crystal, space group, functional, in-plane strain for the best match to the InP(001) substrate without symmetry breaking [%], minimum matching area on InP(001) within 2% lattice mismatch [Å²], lattice mismatch strain with InP(001) for the best simple match that retains symmetry [%], misfit strain for the best simple lattice match to InP(001) [%]
Co5Rh4, No. 139, DFT-r2SCAN, 7.2, 105, 7.2, 7.2
FeGa3, No. 136, DFT-r2SCAN, 4.5, 157, 4.51, 4.5